Relaxed structures from a DFT study of Be on Al's site at the Al core of the 90° Shockley partial in AlAs (F-43m)

They can include metastable forms and reference structures, such as a clean host or a free molecule. Learned potentials proposed many of the starting structures, and made any amorphous part.

The defect in the dipole's cell (Al287As288Be, charge +1), relaxed in r2SCAN:
576
Lattice="19.6482 -19.728 0.0167 22.0094 19.728 -0.0284 0 0 16.0645" pbc="T T T"
As 10.989 -10.266 0.02
As 17.978 -10.269 0.006
Al 20.302 -9.451 0.004
As 20.34 -6.988 0.008
As 27.228 -7.005 0.003
Al 22.66 -6.162 0.004
Al 29.537 -6.218 0.025
Al 8.608 -6.128 0.007
As 22.791 -3.698 0.004
As 29.603 -3.75 0.019
Al 18.211 -2.869 0.004
As 3.513 -0.406 0.001
As 35.476 2.834 0.005
As 21.195 2.876 -0.002
As 14.415 3.025 0.006
Al 23.526 3.715 -0.005
Al 16.702 3.767 0.012
As 30.652 6.117 0.037
As 16.759 6.206 0.014
As 23.636 6.174 0
Al 12.166 6.998 -0.003
Al 19.057 7.008 0.005
Al 25.966 6.99 0.004
Al 32.989 6.972 0.001
As 12.156 9.432 -0.004
As 19.071 9.459 0.008
As 26.001 9.455 -0.002
Al 14.46 10.222 0.034
Al 21.372 10.288 -0.003
Al 28.327 10.28 0.008
As 21.329 12.748 -0.01
As 28.299 12.748 -0.011
Al 16.722 13.485 -0.002
Al 23.637 13.574 -0.016
Al 30.635 3.635 0.098
As 14.431 12.667 0.077
Al 31.92 -3.02 0.231
Al 13.987 0.629 0.278
As 32.476 -0.611 0.742
Al 11.68 0.623 1.449
As 34.779 -0.616 1.745
As 12.269 -3.591 1.881
As 28.847 -0.474 1.944
Al 24.368 0.428 1.937
Al 39.338 0.435 1.948
As 22.018 19.31 1.946
As 16.984 -16.842 2.003
Al 19.299 -16.015 2.003
As 19.177 -13.558 2.008
As 26.064 -13.517 1.989
Al 14.48 -12.759 2.016
Al 21.488 -12.737 2.006
As 14.475 -10.276 2.013
As 21.452 -10.278 2.008
As 28.336 -10.268 2.003
Al 23.759 -9.453 2.007
Al 30.652 -9.519 2.017
Al 9.827 -9.4 2.03
Al 16.813 -9.447 2.016
As 30.642 -7.086 2.019
As 16.854 -6.976 2.022
As 23.789 -6.995 2.009
As 9.839 -6.904 2.016
Al 19.194 -6.16 2.017
Al 26.097 -6.187 2.008
Al 12.193 -6.076 1.961
As 5.035 -3.67 2.017
As 19.328 -3.696 2.023
As 26.194 -3.724 2.003
Al 35.15 -3.048 2.016
Al 21.67 -2.861 2.008
Al 28.5 -2.934 2.018
Al 7.358 -2.793 2.042
Al 14.709 -2.821 1.995
As 22.014 -0.41 1.989
Al 4.65 0.426 2.027
Al 17.55 0.413 2.041
As 4.226 2.869 1.988
As 10.982 2.944 1.957
As 17.775 2.872 2.017
As 24.694 2.877 1.994
Al 34.199 3.588 2.017
Al 20.077 3.708 2.014
Al 27.061 3.682 2.003
Al 6.479 3.768 1.969
Al 13.247 3.813 1.992
As 34.15 6.085 2
As 13.302 6.243 2.018
As 20.182 6.166 2.013
As 27.141 6.151 2.008
Al 8.709 7.024 1.972
Al 15.613 6.996 2.023
Al 22.491 7.002 2.01
Al 29.486 6.963 2.048
As 15.616 9.438 2.037
As 29.514 9.449 2.017
As 22.524 9.464 2.007
Al 17.913 10.257 2.017
Al 24.841 10.291 2.006
As 17.871 12.711 2.016
As 24.812 12.757 1.996
Al 20.161 13.551 1.999
Al 27.133 13.593 2
As 20.044 16.011 1.981
Al 22.332 16.853 1.972
Al 32.934 -6.306 2.126
As 15.274 -0.423 2.079
As 7.032 -0.338 2.121
As 31.766 2.783 2.153
As 32.89 -3.87 2.267
Al 31.078 0.413 2.477
As 11.817 -0.401 3.721
Al 11.194 -2.771 3.94
As 38.124 -0.421 3.899
Al 27.698 0.416 3.9
Al 35.743 0.419 3.878
As 20.442 -16.852 4.013
Al 22.74 -16.021 4.016
As 15.68 -13.563 4.018
As 22.629 -13.567 4.015
Al 18.008 -12.739 4.016
Al 24.923 -12.737 4.014
As 10.99 -10.273 4.031
As 17.981 -10.276 4.019
As 24.883 -10.288 4.017
Al 20.304 -9.456 4.018
Al 27.184 -9.489 4.013
Al 13.316 -9.404 4.016
As 27.183 -7.051 4.019
As 20.342 -6.994 4.02
As 13.338 -6.913 4.002
Al 29.499 -6.338 4.027
Al 22.66 -6.167 4.018
Al 15.697 -6.125 4.03
Al 8.681 -6.01 4.028
As 29.49 -3.919 4.01
As 36.285 -3.771 4.045
As 15.802 -3.656 4.046
As 22.784 -3.705 4.015
As 8.71 -3.489 4.026
Al 3.791 -2.875 4.013
Al 18.187 -2.853 4.031
Al 25.103 -2.881 4.009
As 3.444 -0.423 3.981
As 25.394 -0.423 3.981
Al 1.124 0.423 3.976
Al 20.918 0.422 4.034
As 28.212 2.839 4.033
As 14.333 2.866 3.977
As 21.212 2.875 4.018
As 35.456 2.861 4.003
As 7.565 3.017 3.991
Al 16.631 3.692 4.016
Al 23.541 3.711 4.007
Al 37.8 3.703 3.978
Al 9.859 3.8 3.971
As 16.726 6.149 4.027
As 9.858 6.24 3.969
As 23.65 6.175 4.012
Al 12.156 7.024 4.019
Al 19.03 6.975 4.02
Al 25.979 7.002 4.014
Al 32.991 6.962 4.015
As 19.056 9.431 4.02
As 12.151 9.458 4.023
As 26.023 9.474 4.01
Al 21.357 10.27 4.015
Al 28.354 10.319 4.018
As 21.316 12.73 4.007
As 28.36 12.807 4.002
Al 16.723 13.5 4.032
Al 23.621 13.558 4.001
As 23.497 16.016 3.985
Al 18.883 16.852 3.979
As 18.574 -0.41 4.091
Al 14.108 0.395 4.062
Al 30.622 3.628 4.149
As 30.648 6.111 4.079
Al 14.466 10.211 4.051
As 14.449 12.646 4.093
Al 8.048 0.618 4.235
Al 31.701 -3.044 4.27
As 31.186 -0.625 4.803
Al 10.355 0.611 5.385
As 28.874 -0.62 5.781
As 34.811 -0.48 5.919
Al 39.297 0.422 5.923
As 10.983 2.938 5.942
As 21.997 19.313 5.948
As 16.958 -16.851 6.018
Al 19.279 -16.024 6.022
As 19.166 -13.564 6.027
As 26.061 -13.522 6.034
Al 14.514 -12.72 6.029
Al 21.479 -12.744 6.027
As 21.443 -10.285 6.029
As 28.337 -10.27 6.022
As 14.491 -10.248 6.022
Al 23.751 -9.464 6.027
Al 30.647 -9.499 6.047
Al 9.827 -9.403 6.038
Al 16.827 -9.439 6.027
As 16.867 -6.975 6.026
As 23.774 -7.009 6.03
As 9.837 -6.909 6.033
Al 19.203 -6.161 6.029
Al 26.083 -6.218 6.031
Al 12.184 -6.063 6.027
As 26.156 -3.765 6.026
As 5.004 -3.704 6.012
As 19.336 -3.701 6.029
As 12.243 -3.573 6.035
Al 28.465 -3.041 6.008
Al 21.676 -2.867 6.027
Al 35.126 -2.945 6.035
Al 7.313 -2.809 6.015
As 22.026 -0.418 6.039
Al 4.468 0.415 6.028
Al 24.348 0.439 6.01
As 4.213 2.875 6.012
As 17.748 2.865 6.028
As 24.678 2.887 6.024
Al 13.27 3.731 5.988
Al 20.064 3.695 6.022
Al 27.031 3.705 6.02
Al 34.278 3.699 6.047
Al 6.48 3.76 6.02
As 13.293 6.18 6.008
As 20.173 6.156 6.026
As 27.132 6.168 6.028
As 34.198 6.163 6.021
Al 8.71 7.017 5.984
Al 15.596 6.974 6.035
Al 22.486 6.989 6.02
As 22.518 9.451 6.021
As 29.51 9.463 6.032
Al 17.909 10.238 6.029
Al 24.835 10.275 6.017
As 17.876 12.688 6.028
As 24.799 12.737 6.007
Al 20.157 13.551 6.013
Al 27.117 13.568 6.003
As 20.035 16.014 5.992
Al 22.323 16.855 5.989
As 30.641 -7.062 6.056
Al 32.942 -6.298 6.112
Al 14.658 -2.797 6.072
As 6.742 -0.408 6.056
Al 17.379 0.42 6.087
Al 29.475 6.984 6.063
As 15.609 9.42 6.056
As 32.909 -3.858 6.197
As 14.993 -0.352 6.208
As 31.946 2.835 6.171
Al 32.597 0.456 6.485
As 10.186 -0.403 7.684
Al 10.823 -2.781 7.94
Al 27.939 0.421 7.917
Al 35.964 0.398 7.883
Al 9.87 3.786 7.933
As 20.434 -16.854 8.031
Al 22.734 -16.023 8.035
As 15.68 -13.556 8.039
As 22.632 -13.563 8.035
Al 18.008 -12.733 8.039
Al 24.924 -12.715 8.037
As 10.989 -10.266 8.049
As 17.978 -10.269 8.039
As 24.899 -10.263 8.037
Al 20.301 -9.451 8.038
Al 27.208 -9.464 8.034
Al 13.322 -9.421 8.035
As 20.34 -6.988 8.041
As 27.229 -7.008 8.04
As 13.36 -6.942 8.019
Al 22.659 -6.162 8.038
Al 8.604 -6.125 8.042
Al 15.714 -6.148 8.038
As 36.277 -3.797 8.023
As 8.506 -3.665 8.039
As 15.843 -3.689 8.039
As 22.791 -3.698 8.037
Al 3.803 -2.873 8.027
Al 18.206 -2.871 8.043
Al 25.114 -2.866 8.028
As 25.556 -0.419 7.957
As 38.268 -0.434 7.967
Al 1.082 0.416 8.021
Al 7.892 0.417 8.034
Al 20.884 0.423 8.029
As 35.475 2.832 8.038
As 7.625 2.886 7.996
As 21.192 2.873 8.035
As 28.244 2.86 8.006
As 14.404 3.007 8.022
Al 23.523 3.713 8.03
Al 37.801 3.709 8.013
Al 16.689 3.756 8.036
As 9.852 6.222 7.984
As 16.752 6.197 8.044
As 23.635 6.171 8.034
Al 12.16 6.99 8.011
Al 19.05 7.001 8.036
Al 25.965 6.987 8.037
Al 32.99 6.972 8.032
As 12.155 9.426 8.024
As 19.065 9.452 8.041
As 25.999 9.451 8.031
Al 21.366 10.28 8.029
Al 28.326 10.276 8.04
As 21.32 12.739 8.022
As 28.296 12.742 8.02
Al 16.72 13.483 8.03
Al 23.626 13.562 8.016
As 23.504 16.02 7.999
Al 18.884 16.829 8.005
Al 29.537 -6.219 8.058
As 29.604 -3.751 8.052
As 3.409 -0.428 8.053
As 18.555 -0.425 8.055
Al 30.636 3.635 8.13
As 30.652 6.117 8.069
Al 14.457 10.219 8.063
As 14.429 12.665 8.108
Al 31.921 -3.021 8.263
Al 13.965 0.611 8.295
As 32.478 -0.611 8.774
Al 11.612 0.657 9.352
As 34.78 -0.618 9.779
As 12.237 -3.545 9.914
As 10.986 2.968 9.926
As 16.979 -16.843 10.04
Al 19.293 -16.015 10.042
As 19.174 -13.558 10.043
As 26.07 -13.551 10.03
Al 14.479 -12.76 10.049
Al 21.486 -12.738 10.042
As 14.475 -10.276 10.045
As 21.451 -10.279 10.043
As 28.339 -10.292 10.039
Al 23.758 -9.452 10.044
Al 30.65 -9.528 10.045
Al 16.813 -9.448 10.049
As 23.789 -6.994 10.043
As 9.84 -6.91 10.044
Al 26.097 -6.188 10.042
Al 12.182 -6.046 9.995
As 5.016 -3.683 10.045
As 26.196 -3.725 10.036
Al 35.149 -3.05 10.049
Al 21.67 -2.862 10.042
Al 14.689 -2.828 10.031
As 28.85 -0.475 9.975
As 22.016 -0.411 10.027
Al 4.597 0.409 10.028
Al 24.369 0.428 9.971
Al 39.324 0.432 9.995
As 4.236 2.864 10.016
As 17.757 2.867 10.05
As 24.694 2.877 10.027
Al 34.199 3.588 10.05
Al 6.513 3.726 10.008
Al 20.066 3.703 10.047
Al 27.061 3.682 10.035
Al 13.251 3.822 9.999
As 34.15 6.084 10.031
As 13.298 6.247 10.039
As 20.175 6.161 10.045
As 27.141 6.15 10.041
Al 8.713 6.994 10.001
Al 22.485 6.997 10.042
As 29.514 9.448 10.05
As 22.519 9.458 10.039
Al 17.91 10.255 10.049
Al 24.836 10.285 10.037
As 17.867 12.708 10.049
As 24.804 12.748 10.027
Al 20.157 13.547 10.033
Al 27.124 13.583 10.028
As 20.037 16.006 10.015
Al 22.324 16.849 10.008
As 21.996 19.305 10.008
Al 9.829 -9.404 10.06
As 30.641 -7.094 10.051
As 16.855 -6.978 10.056
Al 19.194 -6.162 10.05
As 19.329 -3.698 10.058
Al 28.502 -2.935 10.051
Al 7.33 -2.798 10.074
As 15.206 -0.423 10.137
Al 17.504 0.411 10.093
Al 15.609 6.996 10.051
Al 29.486 6.962 10.08
As 15.613 9.436 10.067
Al 32.932 -6.31 10.158
As 6.972 -0.351 10.153
As 31.766 2.783 10.185
As 32.89 -3.873 10.299
Al 31.08 0.412 10.508
As 11.572 -0.332 11.762
As 38.117 -0.424 11.944
Al 27.701 0.416 11.931
Al 35.739 0.418 11.915
Al 9.862 3.72 11.949
As 20.45 -16.852 12.046
Al 22.752 -16.028 12.043
As 22.632 -13.572 12.048
Al 18.006 -12.74 12.05
Al 24.928 -12.744 12.041
As 24.885 -10.294 12.048
Al 27.188 -9.499 12.044
Al 13.314 -9.402 12.044
As 13.335 -6.908 12.026
Al 22.659 -6.165 12.049
As 29.49 -3.922 12.042
As 22.787 -3.705 12.046
As 8.692 -3.526 12.041
Al 3.793 -2.873 12.044
Al 25.104 -2.88 12.04
Al 11.139 -2.772 11.983
As 3.461 -0.42 12.034
As 25.399 -0.424 12.011
Al 1.135 0.423 12.023
Be 7.436 0.676 12.038
As 7.598 2.862 12.019
As 14.305 2.877 12.006
As 21.206 2.874 12.049
As 35.454 2.86 12.037
Al 16.62 3.689 12.047
Al 23.537 3.71 12.039
Al 37.798 3.702 12.013
As 9.849 6.173 12.006
As 23.648 6.174 12.044
Al 12.143 7.002 12.043
Al 25.977 6.999 12.046
Al 32.991 6.961 12.047
As 26.02 9.471 12.042
Al 21.356 10.269 12.047
Al 28.35 10.313 12.05
As 21.316 12.729 12.04
As 28.352 12.799 12.032
Al 23.622 13.558 12.033
As 23.499 16.017 12.018
Al 18.88 16.849 12.014
As 15.678 -13.564 12.051
As 10.99 -10.275 12.062
As 17.98 -10.277 12.051
Al 20.302 -9.457 12.05
As 27.185 -7.059 12.051
As 20.343 -6.996 12.052
Al 29.499 -6.342 12.058
Al 15.697 -6.126 12.063
Al 8.675 -6.035 12.053
As 36.283 -3.775 12.079
As 15.798 -3.657 12.077
Al 18.184 -2.856 12.063
As 18.561 -0.412 12.123
Al 13.995 0.416 12.083
Al 20.91 0.421 12.065
As 28.213 2.839 12.065
As 16.719 6.147 12.058
As 30.648 6.11 12.112
Al 19.026 6.972 12.051
As 12.141 9.439 12.053
As 19.054 9.429 12.053
Al 14.458 10.201 12.082
As 14.444 12.638 12.125
Al 16.719 13.495 12.065
Al 30.622 3.628 12.181
Al 31.701 -3.046 12.302
As 31.186 -0.626 12.835
As 28.875 -0.621 13.812
As 6.971 -0.343 13.944
Al 10.928 0.643 13.858
As 16.963 -16.851 14.05
As 14.491 -10.25 14.049
As 5.026 -3.682 14.043
Al 28.465 -3.041 14.039
Al 7.342 -2.796 14.016
As 34.806 -0.482 13.954
Al 4.599 0.418 14.03
Al 24.351 0.439 14.038
Al 39.305 0.423 13.96
As 4.242 2.871 14.035
As 10.991 3.024 14.015
Al 6.515 3.74 14.021
Al 13.316 3.774 14.038
As 13.295 6.209 14.046
Al 8.716 7 14.015
Al 24.839 10.283 14.049
As 24.809 12.749 14.039
Al 20.161 13.555 14.045
Al 27.129 13.582 14.036
As 20.041 16.018 14.025
Al 22.33 16.858 14.023
As 22.011 19.316 13.992
Al 19.286 -16.024 14.052
As 19.167 -13.565 14.059
As 26.072 -13.54 14.053
Al 14.513 -12.721 14.059
Al 21.481 -12.746 14.056
As 21.444 -10.287 14.06
As 28.341 -10.284 14.051
Al 23.75 -9.462 14.054
Al 30.647 -9.504 14.079
Al 9.828 -9.409 14.071
Al 16.826 -9.441 14.058
As 30.64 -7.067 14.087
As 16.868 -6.978 14.056
As 23.774 -7.007 14.059
As 9.837 -6.916 14.063
Al 32.941 -6.301 14.144
Al 19.204 -6.163 14.059
Al 26.083 -6.217 14.059
Al 12.184 -6.074 14.053
As 26.156 -3.765 14.057
As 19.339 -3.704 14.058
As 12.241 -3.577 14.052
Al 21.678 -2.867 14.057
Al 35.125 -2.946 14.068
Al 14.657 -2.798 14.1
As 22.032 -0.419 14.062
Al 17.356 0.426 14.107
As 17.739 2.869 14.059
As 24.679 2.887 14.054
Al 20.061 3.696 14.052
Al 27.032 3.705 14.051
Al 34.276 3.699 14.08
As 20.173 6.158 14.058
As 27.132 6.168 14.06
As 34.197 6.163 14.054
Al 15.606 6.985 14.069
Al 22.487 6.992 14.052
Al 29.474 6.983 14.095
As 15.611 9.427 14.088
As 22.522 9.456 14.053
As 29.509 9.462 14.064
Al 17.912 10.242 14.062
As 17.878 12.691 14.06
As 32.908 -3.861 14.23
As 14.943 -0.339 14.214
As 31.944 2.835 14.204
Al 32.594 0.456 14.519
As 10.206 -0.452 15.875
Al 27.939 0.421 15.948
Al 35.963 0.399 15.914
As 13.365 -6.953 16.042
Al 10.857 -2.854 15.993
As 25.556 -0.419 15.988
As 38.267 -0.433 15.996
Al 1.147 0.421 16.037
Al 20.891 0.424 16.047
Al 7.911 0.462 16.048
As 7.627 2.914 16.039
As 28.243 2.86 16.037
Al 37.803 3.71 16.043
As 9.857 6.233 16.03
As 23.524 16.035 16.031
Al 18.886 16.831 16.037
As 20.448 -16.854 16.057
Al 22.747 -16.025 16.057
As 15.681 -13.555 16.07
As 22.637 -13.565 16.062
Al 18.008 -12.733 16.07
Al 24.926 -12.711 16.052
As 24.9 -10.26 16.06
Al 27.208 -9.46 16.058
Al 13.324 -9.429 16.063
Al 15.716 -6.149 16.065
As 36.278 -3.795 16.055
As 8.514 -3.664 16.059
As 15.848 -3.688 16.063
Al 3.828 -2.861 16.061
Al 25.114 -2.866 16.059
As 18.565 -0.424 16.058
Al 9.876 3.802 16.056
